Calculated properties

| compound | space group | system | theory | remark | formation energy with Fermi level in mid gap [eV] |
|---|---|---|---|---|---|
| orthorhombic strontium bismuth tantalate | Cmc2_1 | Ta-site W, in the growth limit that most favours this defect | r²SCAN with HSE06 band edges | further charges may be stable | -0.48 |
| thorium nitride fluoride (ThNF) | R-3m | N-site C, in the growth limit that most favours this defect | r²SCAN with HSE06 band edges | - | 0.83 |
| Na14Cd2O9 | P-3 | Cd on Na's site, site 6g at 0.04 0.36 0.09, in the growth that favours it most | r²SCAN with HSE06 band edges | - | -0.29 |
| bismuth telluroiodide (BiTeI) | P2_1/m | Bi-site Mn, at the chemical potentials of the host's decomposition phases | r²SCAN+rVV10 with HSE06 band edges | - | 0.68 |